Calculated properties

compound & symmetry & system & functional & remark & result \\
\hline
Rb2CuNiCl6 & P-3m1 & - & r²SCAN+SOC & - & density of states within about 0.2 eV of the Fermi level 0.472 states/eV per atom; largest spin moment on one atom 1.578 μB; largest orbital moment on one atom, in size 0.082 μB \\
Co4NiAl3 & P4mm & - & PBEsol & - & density of states within about 0.2 eV of the Fermi level 0.586 states/eV per atom; spin polarisation near the Fermi level -25.66 %; largest spin moment on one atom 1.757 μB \\
Nd2MnO4 & I4/mmm & - & PBEsol+SOC & doubtful: the average over energy may be far from the value at the Fermi level itself, and can even change the other way & density of states within about 0.2 eV of the Fermi level 1.543 states/eV per atom \\
ordered Zr1.5Ti1.5Sn & P-6m2 & - & PBEsol & - & density of states within about 0.2 eV of the Fermi level 0.988 states/eV per atom \\
Ru2RhAgAl6 & Amm2 & - & PBEsol & - & density of states within about 0.2 eV of the Fermi level 0.308 states/eV per atom \\
Mg2La2Sb2O & I4/mmm & - & r²SCAN+D3(BJ)-ATM & - & density of states within about 0.2 eV of the Fermi level 0.544 states/eV per atom \\
Fe5PtCoNi3 & P4mm & biaxially strained by -1.6% in the (001) plane & PBEsol & - & density of states within about 0.2 eV of the Fermi level 0.826 states/eV per atom; spin polarisation near the Fermi level -38.04 %; largest spin moment on one atom 2.640 μB; energy relative to the unstrained cell 5.036 meV/atom; mean in-plane stress, positive in tension -4.564 GPa \\
La3Cu2Sn4 & C2/m & biaxially strained by +1% in the (100) plane & PBEsol & - & density of states within about 0.2 eV of the Fermi level 0.418 states/eV per atom; energy relative to the unstrained cell 2.394 meV/atom; mean in-plane stress, positive in tension 1.492 GPa \\
Ba2GaSb2 & Cmc21 & - & r2SCAN & - & density of states within about 0.2 eV of the Fermi level 0.307 states/eV per atom \\
ScPtPdCu & Pmmm & - & PBEsol & - & density of states within about 0.2 eV of the Fermi level 0.189 states/eV per atom; mean Fermi velocity 4.375 10⁵ m/s \\
Sc2C & P-3m1 & - & WC & - & density of states within about 0.2 eV of the Fermi level 0.921 states/eV per atom; mean Fermi velocity 2.076 10⁵ m/s \\
L12 Cu3Ag & - & - & N12-SX & - & density of states within about 0.2 eV of the Fermi level 0.291 states/eV per atom; mean Fermi velocity 10.42 10⁵ m/s \\
ScRhInAl4 & P4/mmm & - & HSE06 & - & density of states within about 0.2 eV of the Fermi level 0.225 states/eV per atom; shear modulus (Hill average) 61.69 GPa; Young's modulus (Hill average) 154.6 GPa; elastic constant C11 209.9 GPa; elastic constant C12 45.72 GPa; elastic constant C13 58.21 GPa \\
UAuCu4 & F-43m & +0.8% axial strain in the [001] direction & LDA & not the ground state & density of states within about 0.2 eV of the Fermi level 1.990 states/eV per atom; spin polarisation near the Fermi level 84.78 %; largest spin moment on one atom 1.253 μB \\
Mg2NiAl & P63/mmc & +1.5% uniaxial deformation along [1-100], cell otherwise fixed & r2SCAN & - & density of states within about 0.2 eV of the Fermi level 0.342 states/eV per atom; energy relative to the unstrained cell 1.665 meV/atom; uniaxial stress, positive in tension 2.038 GPa \\
Fe4Pd3 & I4/mmm & - & mBEEF & - & density of states within about 0.2 eV of the Fermi level 0.664 states/eV per atom; spin polarisation near the Fermi level -61.07 %; largest spin moment on one atom 3.150 μB \\